According to PBEsol+DMFT, molybdenum mononitride (I4/mmm) (on the lattice of CrN) has a largest lasting moment of a d shell in the paramagnet of 0.145 μB, a largest instantaneous moment of a d shell of 1.656 μB and a mass enhancement of the quasiparticles of 1.151.
According to PBEsol+DMFT, gallium niobate (F4̄3m) (+1.5% uniaxial strain along [110], other dimensions held) has a largest lasting moment of a d shell in the paramagnet of 0.000 μB and a largest instantaneous moment of a d shell of 1.388 μB.
According to PBEsol+DMFT, Al8 Pd1 Ti2 (P4/mmm) has a largest lasting moment of a d shell in the paramagnet of 0.162 μB, a largest instantaneous moment of a d shell of 1.653 μB and a mass enhancement of the quasiparticles of 1.110.
At the PBEsol+DMFT level, Ba1 Co2 Sb2 (I4/mmm) shows a largest lasting moment of a d shell in the paramagnet of 0.528 μB, a largest instantaneous moment of a d shell of 1.449 μB and a mass enhancement of the quasiparticles of 1.833.
According to PBEsol+DMFT, C3 Ta2 V1 (P4/mmm) has a largest lasting moment of a d shell in the paramagnet of 0.235 μB, a largest instantaneous moment of a d shell of 1.796 μB and a mass enhancement of the quasiparticles of 1.190.
According to PBEsol+DMFT, Ni2As2O7 (C2/m) (at 15 GPa) has a largest lasting moment of a d shell in the paramagnet of 1.877 μB and a largest instantaneous moment of a d shell of 1.913 μB.
According to PBEsol+DMFT, Pt2 V1 (Cmcm) has a largest lasting moment of a d shell in the paramagnet of 0.422 μB, a largest instantaneous moment of a d shell of 1.925 μB and a mass enhancement of the quasiparticles of 1.308.
According to PBEsol+DMFT, Hf1 Sn4 V4 Zr3 (Amm2) has a largest lasting moment of a d shell in the paramagnet of 0.400 μB, a largest instantaneous moment of a d shell of 1.982 μB and a mass enhancement of the quasiparticles of 1.337.
According to PBEsol+DMFT, ScZrV2P2 (I4mm) has a largest lasting moment of a d shell in the paramagnet of 0.117 μB, a largest instantaneous moment of a d shell of 1.813 μB and a mass enhancement of the quasiparticles of 1.174.
According to PBEsol+DMFT, Se1 V2 (P4/nmm) (on the lattice of V2Te) has a largest lasting moment of a d shell in the paramagnet of 0.336 μB, a largest instantaneous moment of a d shell of 1.950 μB and a mass enhancement of the quasiparticles of 1.351.
At the PBEsol+DMFT level, Sn1 Ta1 Ti2 (Cmcm) shows a largest lasting moment of a d shell in the paramagnet of 0.164 μB, a largest instantaneous moment of a d shell of 1.646 μB and a mass enhancement of the quasiparticles of 1.150.
According to PBEsol+DMFT, Nb2 Pt1 (I4/mcm) has a largest lasting moment of a d shell in the paramagnet of 0.120 μB, a largest instantaneous moment of a d shell of 1.749 μB and a mass enhancement of the quasiparticles of 1.115.